{"compound": "NaLa2TaSO5", "space_group": "Pc, No. 7", "method": "AM05", "remark": "doubtful: it includes the strain energy of another functional's geometry", "heat of formation [eV per atom]": -2.87}
{"compound": "VGaF6", "space_group": "R-3, No. 148", "system": "on the lattice of NiGaF6", "method": "PBEsol", "total magnetic moment per atom [μB per atom]": 0.25}